Calculated properties

HSE06 + SOC gives CsCuZrSe3 [Cmcm] an intrinsic carrier conc. (T = 600 K) of 9.7e+15 per cm³ and an intrinsic carrier conc. (T = 900 K) of 3.9e+17 per cm³.
r2SCAN + SOC predicts that ordered Cd0.75Zn0.25O [No. 215] (remark: The undoped crystal's own electrons and holes change the coefficient by 10 μV/K or more up to 10¹⁹ per cm³ at 300 K, up to 10²⁰ at 600 K and up to 10²⁰ at 900 K, and the second set's often at heavier doping and lower temperature too. Those values, of which some even have their sign reversed, hang on the gap, and on giving electrons and holes the same relaxation time. r2SCAN usually makes a gap too narrow. HSE06 gives these bands a gap of 1.21 eV) has an intrinsic carrier conc. (T = 300 K) of 2.1e+17 per cm³, an intrinsic carrier conc. (T = 600 K) of 3.6e+18 per cm³ and an intrinsic carrier conc. (T = 900 K) of 1.3e+19 per cm³.
HSE06 + SOC gives CdSb2 [No. 98] an intrinsic carrier conc. (T = 300 K) of 3.9e+15 per cm³, an intrinsic carrier conc. (T = 600 K) of 5.3e+17 per cm³ and an intrinsic carrier conc. (T = 900 K) of 4.1e+18 per cm³.
r2SCAN + SOC gives orthorhombic Ga2Se3 [No. 44] (remark: The undoped crystal's own electrons and holes change the coefficient by 10 μV/K or more up to 10¹⁸ per cm³ at 900 K, and the second set's often at heavier doping and lower temperature too. Those values hang on the gap, and on giving electrons and holes the same relaxation time. r2SCAN usually makes a gap too narrow. HSE06 gives these bands a gap of 1.61 eV) an intrinsic carrier conc. (T = 600 K) of 6.3e+14 per cm³ and an intrinsic carrier conc. (T = 900 K) of 4.7e+16 per cm³.
r2SCAN + SOC gives Li2SnS3 [C2/c] an intrinsic carrier conc. (T = 900 K) of 6.5e+15 per cm³.
r2SCAN + SOC predicts that C3Sc4 [No. 220] (remark: The undoped crystal's own electrons and holes change the coefficient by 10 μV/K or more up to 10¹⁸ per cm³ at 600 K and up to 10¹⁹ at 900 K, and the second set's often at heavier doping and lower temperature too. Those values hang on the gap, and on giving electrons and holes the same relaxation time. r2SCAN usually makes a gap too narrow. HSE06 gives these bands a gap of 1.01 eV) has an intrinsic carrier conc. (T = 300 K) of 1.8e+14 per cm³, an intrinsic carrier conc. (T = 600 K) of 2e+17 per cm³ and an intrinsic carrier conc. (T = 900 K) of 3.5e+18 per cm³.
HSE06 + SOC predicts that ordered Zr0.75Ti0.25S2 [No. 166] has an intrinsic carrier conc. (T = 900 K) of 6.8e+16 per cm³.
r2SCAN + SOC predicts that H5Li4Rh [No. 139] (remark: The undoped crystal's own electrons and holes change the coefficient by 10 μV/K or more up to 10²¹ per cm³ at 300 K, up to 10²¹ at 600 K and up to 10²¹ at 900 K, and the second set's often at heavier doping and lower temperature too. Those values, of which some even have their sign reversed, hang on the overlap, and on giving electrons and holes the same relaxation time. r2SCAN can close a real gap) has an intrinsic carrier conc. (T = 300 K) of 4.2e+21 per cm³, an intrinsic carrier conc. (T = 600 K) of 4.2e+21 per cm³ and an intrinsic carrier conc. (T = 900 K) of 4.3e+21 per cm³.
r2SCAN + SOC predicts that Cu2Mg3P4Zn2 [No. 164] (remark: The undoped crystal's own electrons and holes change the coefficient by 10 μV/K or more up to 10²⁰ per cm³ at 300 K, up to 10²⁰ at 600 K and up to 10²⁰ at 900 K, and the second set's often at heavier doping and lower temperature too. Those values, of which some even have their sign reversed, hang on the overlap, and on giving electrons and holes the same relaxation time. r2SCAN can close a real gap. HSE06 gives these bands a gap of 0.13 eV) has an intrinsic carrier conc. (T = 300 K) of 9.4e+19 per cm³, an intrinsic carrier conc. (T = 600 K) of 1.2e+20 per cm³ and an intrinsic carrier conc. (T = 900 K) of 1.6e+20 per cm³.
r2SCAN + SOC predicts that Zn2SnGeN4 [Pmn21] (remark: The undoped crystal's own electrons and holes change the coefficient by 10 μV/K or more up to 10¹⁸ per cm³ at 900 K, and the second set's often at heavier doping and lower temperature too. Those values hang on the gap, and on giving electrons and holes the same relaxation time. r2SCAN usually makes a gap too narrow. HSE06 gives these bands a gap of 1.94 eV) has an intrinsic carrier conc. (T = 600 K) of 1.1e+15 per cm³ and an intrinsic carrier conc. (T = 900 K) of 6.4e+16 per cm³.
r2SCAN + SOC predicts that GaLaMg [No. 189] (remark: The undoped crystal's own electrons and holes change the coefficient by 10 μV/K or more up to 10²⁰ per cm³ at 300 K, up to 10²¹ at 600 K and up to 10²¹ at 900 K, and the second set's often at heavier doping and lower temperature too. Those values, of which some even have their sign reversed, hang on the overlap, and on giving electrons and holes the same relaxation time. r2SCAN can close a real gap. HSE06 gives these bands no gap) has an intrinsic carrier conc. (T = 300 K) of 1.7e+20 per cm³, an intrinsic carrier conc. (T = 600 K) of 2.7e+20 per cm³ and an intrinsic carrier conc. (T = 900 K) of 4.7e+20 per cm³.
r2SCAN + SOC predicts that RhSnTe [No. 14] (remark: The undoped crystal's own electrons and holes change the coefficient by 10 μV/K or more up to 10¹⁸ per cm³ at 300 K, up to 10¹⁹ at 600 K and up to 10²⁰ at 900 K, and the second set's often at heavier doping and lower temperature too. Those values hang on the gap, and on giving electrons and holes the same relaxation time. r2SCAN usually makes a gap too narrow. HSE06 gives these bands a gap of 0.49 eV) has an intrinsic carrier conc. (T = 300 K) of 1.1e+17 per cm³, an intrinsic carrier conc. (T = 600 K) of 4.4e+18 per cm³ and an intrinsic carrier conc. (T = 900 K) of 2.6e+19 per cm³.
r2SCAN + SOC predicts that Bi2O6W [No. 136] has an intrinsic carrier conc. (T = 900 K) of 1.6e+16 per cm³.
r2SCAN + SOC predicts that AsCa2NZn [No. 11] (remark: The undoped crystal's own electrons and holes change the coefficient by 10 μV/K or more up to 10¹⁸ per cm³ at 900 K, and the second set's often at heavier doping and lower temperature too. Those values hang on the gap, and on giving electrons and holes the same relaxation time. r2SCAN usually makes a gap too narrow. HSE06 gives these bands a gap of 1.45 eV) has an intrinsic carrier conc. (T = 600 K) of 5.4e+15 per cm³ and an intrinsic carrier conc. (T = 900 K) of 2.9e+17 per cm³.
HSE06 + SOC gives BaFSbSe2 [No. 2] an intrinsic carrier conc. (T = 900 K) of 4.7e+15 per cm³.
r2SCAN + SOC gives B2 FeSi (remark: The undoped crystal's own electrons and holes change the coefficient by 10 μV/K or more up to 10²¹ per cm³ at 300 K, up to 10²¹ at 600 K and up to 10²¹ at 900 K, and the second set's often at heavier doping and lower temperature too. Those values hang on the overlap, and on giving electrons and holes the same relaxation time) an intrinsic carrier conc. (T = 300 K) of 3.1e+20 per cm³, an intrinsic carrier conc. (T = 600 K) of 5.5e+20 per cm³ and an intrinsic carrier conc. (T = 900 K) of 8.7e+20 per cm³.